DFT results

Calculations on the etch step *Ti + *OH + HF(g) + NH3(g) → *Ti-F + H2O(g) + NH3(g) (HF turning OH into H2O, with NH3 as the proton's relay, with its F going to Ti) on hydroxylated tetragonal SrTiO₃(001) with SrO termination, carrying 3.3 OH in Sr–Sr bridge sites and 3.3 lattice OH per square nanometre (1.21 nm² cell) with r²SCAN+rVV10 (remark: not checked against measurements; a better way to the gas may need less; the surface is metastable, as it has a lower form) yield an energy required to desorb both product molecules into the gas phase of 1.46 eV.
Calculations on the etch step *Al + *OH + HCl(g) + H2O(g) → *Al-Cl + H2O(g) + H2O(g) (HCl turning OH into H2O, with H2O as the proton's relay) on AlN(0001), with OH on three in four of the top Al atoms and H2O on the rest (1.00 nm² cell) with HSE06-D3(BJ)//r²SCAN+rVV10 (remark: not checked against measurements; a better way to the gas may need less; other bonds change too; the polar slab has an unscreened field; the product has a lower form; the product is barely a minimum; the surface is metastable, as it has a lower form) yield an energy change on desorption of both gaseous product molecules of 2.65 eV.
Calculations on the etch step *Zn + *OH + HF(g) + H2O(g) → *Zn-F + H2O(g) + H2O(g) (HF turning OH into H2O, with H2O as the proton's relay) on hydroxylated wurtzite ZnO(0001), with 5.6 bridging OH per nm² (1.08 nm² cell) with rev-vdW-DF2//r²SCAN+rVV10 (remark: not checked against measurements; a better way to the gas may need less; other bonds change too; the polar slab has an unscreened field) yield an energy change on desorption of both gaseous product molecules of 2.37 eV.